We ran HISS on an O vacancy near the interface of amorphous HfO2 on amorphous In2O3 (0.0 Å into the amorphous HfO2 from interface 1, at a site bonded to 3 Hf + 1 In) (remark: one site in one model; shallow levels aren't counted; a lower structure may be missing) and found that its stable charge state across the a-In2O3 band gap is 2 e.